[r²SCAN] L10 IrMn (P4/mmm), dilute Al dopant (remark: it replaces Mn): solution enthalpy at the solid solubility limit = 0.21 eV, volume change of the host lattice = 1.2 Å³ per solute atom
[r²SCAN] intermetallic ZrAgAl(0001) surface (P6̄m2), top layer half a layer of Zr, then AgAl: outward relaxation of surface Zr atoms relative to the slab center = -0.38 Å